compound; space group; method; result
CuBiAg2F8; P-1, triclinic; r²SCAN; "local magnetic moment on Ag -0.30 Bohr magnetons; local magnetic moment on Cu 0.71 Bohr magnetons"
IrYSr2O6; P2_1/c, monoclinic; r²SCAN; local magnetic moment on Ir 0.86 Bohr magnetons
Fe4CoRh; C2/m; r²SCAN; "local magnetic moment on Co 1.98 Bohr magnetons; local magnetic moment on Rh 0.97 Bohr magnetons"
VScCsI6; P312, trigonal; r2SCAN+U+rVV10; local magnetic moment on V 2.69 Bohr magnetons
NiPbIO6; P312, trigonal; r²SCAN; local magnetic moment on Ni 0.89 Bohr magnetons
VNi6Pt5; Immm; r²SCAN; local magnetic moment on V -1.19 Bohr magnetons
Nb5EuK2O15; Pbam, orthorhombic; r²SCAN; local magnetic moment on Eu 6.09 Bohr magnetons
Sn3CoCu2S8; R-3m, rhombohedral; r²SCAN; "local magnetic moment on Cu -0.03 Bohr magnetons; local magnetic moment on Co 1.20 Bohr magnetons"
Al2EuSi2O8; P-3c1, trigonal; r²SCAN; local magnetic moment on Eu 6.83 Bohr magnetons
Ni10ZrHf; Pmmm, orthorhombic; r²SCAN; "local magnetic moment on Hf -0.07 Bohr magnetons; local magnetic moment on Zr -0.08 Bohr magnetons"
NpCdBi2O8; Cmmm, orthorhombic; r²SCAN; local magnetic moment on Np 1.05 Bohr magnetons
C14 Laves phase TiFe2; P63/mmc; r²SCAN; local magnetic moment on Ti -1.03 Bohr magnetons
Pu3U2O10; C2/m, monoclinic; r2SCAN+U; local magnetic moment on U 1.56 Bohr magnetons
MnCoTeO6; P4_2nm, tetragonal; r2SCAN+U; "local magnetic moment on Co 2.53 Bohr magnetons; local magnetic moment on Mn 2.81 Bohr magnetons"
AuPt2Pd5; C2/m, monoclinic; r²SCAN; "local magnetic moment on Pt 0.20 Bohr magnetons; local magnetic moment on Au 0.04 Bohr magnetons"
PdAgCl2F4; P-1, triclinic; r²SCAN; "local magnetic moment on Ag 0.39 Bohr magnetons; local magnetic moment on Pd 0.04 Bohr magnetons; local magnetic moment on Cl 0.16 Bohr magnetons"
IrFe2Ge; F-43m, cubic; r²SCAN; "local magnetic moment on Ir 0.35 Bohr magnetons; local magnetic moment on Ge -0.03 Bohr magnetons"
PuNaAsO; P4/nmm, tetragonal; r²SCAN; "local magnetic moment on Pu 3.94 Bohr magnetons; local magnetic moment on As -0.27 Bohr magnetons; local magnetic moment on O -0.06 Bohr magnetons"
AlCo6Ge; P4/mmm, tetragonal; r²SCAN; local magnetic moment on Al -0.06 Bohr magnetons
TiSc5; Cmmm, orthorhombic; r²SCAN; local magnetic moment on Ti 1.65 Bohr magnetons
PtNiCo14; Amm2, orthorhombic; r²SCAN; "local magnetic moment on Ni 0.77 Bohr magnetons; local magnetic moment on Pt 0.39 Bohr magnetons"
RhEuRa2O6; Fm-3m, cubic; r²SCAN; "local magnetic moment on Eu 6.05 Bohr magnetons; local magnetic moment on Rh -0.95 Bohr magnetons; local magnetic moment on O -0.17 Bohr magnetons"
AmFeMnBiO6; P2_1, monoclinic; r2SCAN+U; "local magnetic moment on Mn 2.74 Bohr magnetons; local magnetic moment on Fe 3.33 Bohr magnetons; local magnetic moment on Am -5.41 Bohr magnetons"
Ta2Fe5GaB2; P4/mbm; r²SCAN; local magnetic moment on Ta -0.04 Bohr magnetons